Calculated properties

Q: What does PBEsol+DMFT give for orthorhombic Ti2TaN3 (Immm)?
A: The largest local d moment surviving at long times in the paramagnet is 0.109 μ_B, the largest instantaneous d-shell magnetic moment is 1.449 μ_B and the quasiparticle mass enhancement is 1.156.

Task: estimate the rVV10 result for As4Te4SeS (P2/m).
Answer: electron effective mass 0.08 m0

Task: estimate the HISS+SOC result for orthorhombic SrCaSb2O4Cl2 (Amm2).
Answer: calculated direct gap E_g,dir 4.869 eV, hole effective mass m_h* harmonically averaged over directions 2.192 m0, G_Hill 19.83 GPa, VRH Young's modulus 53.25 GPa, ν_VRH 0.342 and aggregate compressional wave velocity V_P 4.192 km/s

Q: What does DFT (r2SCAN) give for tetragonal BeZn2HgTe4 (P-42m)?
A: The formation energy per atom is -0.42 eV/atom.

Q: What does DFT (r2SCAN) give for rhombohedral In7PAs6 (R3m) (remark: without LO-TO splitting)?
A: The highest optical phonon frequency at Γ is 316 cm-1.

Q: What does SevenNet-l3i5 (machine-learned potential) give for tetragonal MnPdCuGe2 (I-4m2)?
A: The lowest zone-centre optic mode frequency (negative when imaginary) is 46.47 cm-1.

Task: estimate the hybrid DFT (HSE06) result for cubic Sr6AlFeO2 (Fm-3m) (ε = -1.5% along [111], all other strain components zero) (remark: doubtful: the run may have ended in a false, metastable or unconverged electronic or spin state).
Answer: net magnetic moment μ 0.14 Bohr magnetons per atom

Task: estimate the PBEsol+DMFT result for hcp Ni (P63/mmc) (+3% shear strain between [1-100] and [11-20]).
Answer: largest local d moment surviving at long times in the paramagnet 0.338 μ_B, largest instantaneous d-shell magnetic moment 1.041 μ_B and quasiparticle mass enhancement 2.317